DFT results

compound & system & theory & remark & result \\
\hline
interstitial H near the interface of SiO2 on GaN(1-100) & 2.9 Å into the amorphous SiO2 from interface 2, bonded to 1 O at charge +1, bonded to 2 Ga at charge -1 & HSE06 & one site in one model; its depth differs with its charge & total spin magnetisation in charge state -1 0.00 μB; d(H–Ga), shortest bond of the H atom, q = -1 1.772 angstrom; Q(H) from IAO analysis, charge state -1 -0.21 e \\
O vacancy with added NH near the a-HfO$_{2}$/a-SiO$_{2}$ interface & z = 0.3 Å into amorphous HfO$_{2}$, with z = 0 at interface 1 & HSE06 & one site in one model & total spin magnetisation in charge state -2 0.00 μB \\
a C vacancy near the interface of SiO2 on 4H-SiC(1-100) & 0.2 Å into the 4H-SiC from interface 2, at a site bonded to 1 O + 3 Si & HSE06 & one site in one model; the defect moves or rebonds away from this site & total spin magnetisation in charge state -2 0.00 μB; shortest O–Si separation across the vacancy, charge state -2 1.67 angstrom \\
V_Si-3H complex near the HfSiO$_{4}$/Si(001) interface & top interface HfSiO$_{4}$/Si(001), no. 1, 3.1 Å on the Si side & HSE06 & one site in one model & total spin magnetisation in charge state 0 1 μB; maximum Hirshfeld spin moment on a single atom (Si), charge state 0 0.49 μB \\
As on Ga's site near the interface of Al2O3 on In0.5Ga0.5As(110) & 0.9 Å into the In0.5Ga0.5As from interface 2, the lower (110) face of In0.5Ga0.5As against Al2O3, at a site bonded to 3 As + 1 O & HSE06 & one site in one model & total spin magnetisation in charge state -1 1 μB; closest-neighbor bond length of the As atom, to another As, charge state -1 2.452 angstrom; Q(As) from IAO analysis, charge state -1 0.03 e; maximum Hirshfeld spin moment on a single atom (As), charge state -1 0.38 μB \\